We ran r2SCAN on ScInAl₂N₄ in P2/m, no. 10 (ε_biax = +2% in the (001) plane) and found that its d_max from In to its first coordination shell is 2.287 Å and its out-of-plane strain ε⊥ for the (001) orientation is -0.692 %. When ZrNH in F4̄3m, no. 216 is calculated with HSE06, the calculated lowest direct bandgap is 2.906 eV. When Hg3CdSe4 in R3m is calculated with Stillinger-Weber (force field), the mean atomic volume is 28.0 Å3/atom. When V₃Mo₂ in R3̄m, no. 166 (ε_[0001] = -2.25%, uniaxial) is calculated with r2SCAN (remark: without LO-TO splitting), the highest optical phonon frequency at Γ is 276 1/cm. We ran LDA+SOC on HfRuRh2B in P4/mmm (remark: doubtful: it includes the strain energy of another functional's geometry) and found that its formation energy per atom is -0.66 eV per atom. Measurements on Ga2Te3 (zinc-blende, F-43m) find a Debye temperature of 245 K (polycrystal, from elastic constants, sound velocities). We ran r2SCAN on gallium(III) telluride (Ga₂Te₃) in Imm2, no. 44 and found that its ΘD (elastic) is 184.4 K. When Cd₃HgTe₄ in R3m, no. 160 is calculated with r2SCAN, the mean atomic volume is 35.3 Å3/atom. We ran MACE-MPA-0 (machine-learned potential) on Hg₄SeTe₃ in P3m1, no. 156 and found that its mean atomic volume is 35.6 Å3/atom.